DFT results

Q: What does PBE give for Ga2GeSiO7 [Cm]?
A: The cell length a is 6.585 Å, the cell length b is 8.118 Å, the unit-cell edge length c is 4.996 Å, the ρ<sub>calc</sub> is 4.634 g/cm3, the ⟨d<sub>NN</sub>⟩ is 1.729 Å and the conventional unit cell angle β is 109.1 °.

Q: What does LDA give for hydrogen substituting for oxygen (site 5 of 7) in Re<sub>3</sub>MoO<sub>12</sub> [Cmmm] (8.33% H substitution)?
A: The cell length a is 7.505 Å, the cell length b is 15.01 Å, the unit-cell edge length c is 3.751 Å, the average bond length at the dopant site (2 nearest neighbors) is 1.875 Å and the change in average atomic volume is -0.170 %.

Task: estimate the PBEsol result for Fe3Sn [Fm-3m] (remark: without LO-TO splitting).
Answer: highest-frequency Γ mode without LO–TO splitting 256 1/cm

Task: estimate the PET-OMat-S (machine-learned potential) result for Y<sub>3</sub>Si<sub>2</sub>I [P-3m1].
Answer: formation energy per atom -0.85 eV atom⁻¹

Q: What does HSEsol give for the (001) surface of monoclinic HfO2 [P21/c] (5.2 Å film) (remark: doubtful: the cells may differ in a second way, such as a distortion that only some of them made, so their differences needn't come from the stated change)?
A: The E<sub>vac</sub> − E<sub>VBM</sub> is 8.31 eV.

Q: What does PBEsol give for the (110) surface of Ti2HgSn [Pmmm] (4.8 Å film)?
A: The workfunction is 4.34 eV.

Q: What does r2SCAN give for the (110) zinc-blende SnC surface (8.9 Å thick hydrogen-passivated film)?
A: The conduction band minimum below the vacuum level is 2.60 eV.

Task: estimate the r2SCAN result for a neutral titanium monovacancy (site 2 of 2) in Zr<sub>3</sub>Ti<sub>4</sub>N<sub>7</sub> [C2/m] (42 atoms/cell).
Answer: near-Fermi-level density of states (DOS, window half-width ≈ 0.4 eV) 0.354 states/eV per atom

Q: What does r2SCAN give for the (0001) surface of corundum-type In2O3 [R-3c] (9.7 Å film)?
A: The calculated smallest direct gap is 1.923 eV.
Experiment gives bulk In2O3 (cubic, Ia-3) a band gap of 2.8 eV.

Q: What does PBEsol give for LuInScAlO<sub>6</sub> [R3] (remark: doubtful)?
A: The hole effective mass m<sub>h</sub>* harmonically averaged over directions is 1.971 m_0.

Task: estimate the HSE06@PBE result for a neutral Te vacancy (next to 2 Bi and 1 In) in a sheet of Bi2InSbTe6 (20-atom cell) (remark: doubtful).
Answer: conduction band minimum below the vacuum level 4.46 eV

Task: estimate the PET-MAD-S 1.6 (machine-learned potential) result for the (11-20) surface of InGaAlP3 [P3m1] (4.0 Å film).
Answer: surface energy σ 0.67 J/m2

Q: What does r2SCAN give for the (100) Zn<sub>3</sub>Ge surface [I4/mmm] (6.0 Å thin film) (remark: doubtful)?
A: The near-Fermi-level density of states (DOS, window half-width ≈ 0.2 eV) is 0.361 states/eV per atom.

Q: What does PBE give for the (100) surface of matlockite (PbFCl) [P4/nmm] (8.1 Å film)?
A: The conduction band minimum below the vacuum level is 3.10 eV.

Task: estimate the MACE-MPA-0 (machine-learned potential) result for MgCd<sub>2</sub>ZnSO<sub>3</sub> [Pm].
Answer: volume per atom 17.1 Å³/atom

Task: estimate the r2SCAN result for the (010) Ti<sub>2</sub>NbCN<sub>2</sub> surface [Imm2] (8.6 Å thin film).
Answer: surface energy σ 1.60 J/m2

Task: estimate the PW91 result for a two-dimensional (2D) nanosheet of Sb<sub>4</sub>S<sub>3</sub>SeTe<sub>2</sub> (remark: doubtful).
Answer: conduction band minimum below the vacuum level 4.36 eV

Q: What does WC give for m-Li<sub>2</sub>ZrO<sub>3</sub> (remark: doubtful: it includes the strain energy of another functional's geometry)?
A: The formation energy per atom is -2.80 eV atom⁻¹.
When it is measured, the formation enthalpy is -1760.2 kJ/mol (298.15 K).

Task: estimate the PBEsol result for B substituting for Si (site 4 of 5) in Ge3Si5 [Pm] (1 in 20).
Answer: cell length a 6.690 Å, cell length b 3.859 Å, unit-cell edge length c 6.727 Å, average bond length at the dopant site (4 nearest neighbors) 2.083 Å and change in average atomic volume -2.970 %

Task: estimate the PBE result for W<sub>3</sub>GeSi<sub>5</sub> [Fmm2] (remark: doubtful: it includes the strain energy of another functional's geometry).
Answer: formation energy per atom -0.25 eV atom⁻¹

Q: What does PBEsol give for WMo [Cmmm]?
A: The volume per atom is 15.5 Å³/atom.

Task: estimate the PBE result for chlorine substituting for phosphorus (site 2 of 2) in barringerite (Fe<sub>2</sub>P) (1/9 substitution).
Answer: near-Fermi-level density of states (DOS, window half-width ≈ 0.4 eV) 0.855 states/eV per atom, spin polarization P close to the Fermi level -48.60 %, net spin magnetization integrated over the cell 24.82 Bohr magnetons and maximum site-projected spin moment 2.239 Bohr magnetons

Q: What does MACE-MPA-0 (machine-learned potential) give for Mg<sub>3</sub>LiAu<sub>2</sub> [P-3m1]?
A: The volume per atom is 18.0 Å³/atom.

Q: What does PBE give for manganese substituting for cobalt in TaNbCo<sub>4</sub> [F-43m] (1/16 substitution)?
A: The substitutional energy is -0.11 eV.

Q: What does PBE give for Mg<sub>8</sub>S<sub>6</sub>SeTe [Cm] (remark: doubtful: it includes the strain energy of another functional's geometry)?
A: The formation energy per atom is -1.32 eV atom⁻¹.

Q: What does r2SCAN give for Si<sub>4</sub>C<sub>3</sub>Ge [Pmm2]?
A: The near-Fermi-level density of states (DOS, window half-width ≈ 0.4 eV) is 0.100 states/eV per atom.

Task: estimate the LDA result for In substituting for Mg (site 1 of 2) in Mg3ZnO4 [Pmmm] (8.33% In).
Answer: calculated max. energy gap near E<sub>F</sub> 2.091 eV and calculated HOMO-LUMO energy gap ΔE<sub>HL</sub> 0.000 eV

Task: estimate the PBEsol result for FeCu<sub>4</sub>Al<sub>5</sub> [C2/m].
Answer: volume per atom 13.4 Å³/atom

Task: estimate the PBE+D3(BJ) result for bismuth substituting for selenium (site 1 of 2) in ε-InSe (6.25% Bi substitution).
Answer: cell length a 4.049 Å, unit-cell edge length c 16.57 Å, average bond length at the dopant site (3 nearest neighbors) 2.876 Å and change in average atomic volume 1.328 %

Q: What does LDA give for In2GaAlAsP3 [Cm] (remark: doubtful: it includes the strain energy of another functional's geometry)?
A: The ΔH<sub>mix</sub> relative to In<sub>2</sub>GaAlAs<sub>4</sub> (Cm) and In<sub>2</sub>GaAlP<sub>4</sub> (Cm) is 0.837 meV per atom.

Q: What does PBE give for Sr<sub>2</sub>VTaO<sub>6</sub> [P4/mmm]?
A: The near-Fermi-level density of states (DOS, window half-width ≈ 0.4 eV) is 0.223 states/eV per atom, the spin polarization P close to the Fermi level is 71.95 % and the maximum site-projected spin moment is 1.685 Bohr magnetons.

Q: What does MACE-MPA-0 (machine-learned potential) give for Pb<sub>4</sub>Hf<sub>2</sub>ZrNbO<sub>12</sub> [I4/mmm] (remark: doubtful: the cell and its end members may not have kept one structure)?
A: The ΔH<sub>mix</sub> relative to Pb<sub>2</sub>HfNbO<sub>6</sub> (P4/mmm) and Pb<sub>2</sub>HfZrO<sub>6</sub> (P4/mmm) is -18.60 meV per atom.